{"formula": "180° (11-20) domain wall in the R3c phase of LiTaO₃", "case": "the Y wall", "xc": "r2SCAN+rVV10", "domain wall width 2ξ from a tanh fit [Å]": 2.8}
{"formula": "(110) boundary between ferroelectric domains with polarizations 180° apart in tetragonal BaTiO₃", "case": "-0.5% in-plane biaxial strain, polar axis out of plane", "xc": "r2SCAN+rVV10", "remark": "this method missed its lab check", "domain wall width 2ξ from a tanh fit [Å]": 3.2}
{"formula": "180° (11-20) domain wall in the R3c phase of LiNbO₃", "case": "Y wall, +2% biaxial strain perpendicular to the polar axis", "xc": "r²SCAN", "domain wall width 2ξ from a tanh fit [Å]": 2.6}
{"formula": "the head-to-tail 90° domain wall on (101) in tetragonal PbTiO3", "xc": "PBEsol", "remark": "the same calculation in r2SCAN+rVV10 missed its lab check", "domain wall width 2ξ from a tanh fit [Å]": 3.1}
{"formula": "(110) boundary between ferroelectric domains with polarizations 180° apart in tetragonal KNbO₃", "case": "-3% in-plane biaxial strain, polar axis out of plane", "xc": "r2SCAN+rVV10", "remark": "this method missed its lab check", "domain wall width 2ξ from a tanh fit [Å]": 2.9}